First-principles data

Task: estimate the rev-vdW-DF2 result for Cs2Au2Cl5 in P-1.
Answer: atomic volume 32.4 A^3/atom

Q: What does r²SCAN+rVV10 give for Ga<sub>3</sub>Cd<sub>9</sub>Ti<sub>4</sub> in P4/mmm, #123?
A: The atomic volume is 18.4 A^3/atom.